Computed values

Task: estimate the r2SCAN0 result for Cd2Si2P3Sb [C2, no. 5].
Answer: calculated band gap 2.26 eV